Calculated properties

When enargite (Cu$_{3}$AsS$_{4}$) is calculated with r2SCAN meta-GGA, the elastic modulus c$_{11}$ is 129 GPa, the elastic modulus c$_{12}$ is 61.3 GPa, the elastic modulus c$_{13}$ is 44.6 GPa, the elastic modulus c$_{22}$ is 131 GPa, the elastic modulus c$_{23}$ is 46.7 GPa and the elastic modulus c$_{33}$ is 169 GPa.

When Zr$_{4}$CS (space group C2/m, no. 12) is calculated with r2SCAN meta-GGA (remark: elastically unstable), the elastic modulus c$_{11}$ is 235 GPa, the elastic modulus c$_{12}$ is 40.6 GPa, the elastic modulus c$_{13}$ is 74.8 GPa, the elastic modulus c$_{22}$ is 245 GPa, the elastic modulus c$_{23}$ is 80.0 GPa and the elastic modulus c$_{33}$ is 189 GPa.

We ran r2SCAN+rVV10 on CaLa$_{2}$P$_{2}$ (space group P4/mbm, no. 127) and found that its elastic modulus c$_{11}$ is 118 GPa, its elastic modulus c$_{12}$ is 40.7 GPa, its elastic modulus c$_{13}$ is 36.4 GPa, its elastic modulus c$_{33}$ is 138 GPa, its elastic modulus c$_{44}$ is 39.2 GPa and its elastic modulus c$_{66}$ is 46.8 GPa.

When Ca$_{2}$GaAlO$_{5}$ (space group Ima2, no. 46) is calculated with r2SCAN meta-GGA, the elastic modulus c$_{11}$ is 241 GPa, the elastic modulus c$_{12}$ is 143 GPa, the elastic modulus c$_{13}$ is 108 GPa, the elastic modulus c$_{22}$ is 248 GPa, the elastic modulus c$_{23}$ is 52.5 GPa and the elastic modulus c$_{33}$ is 264 GPa.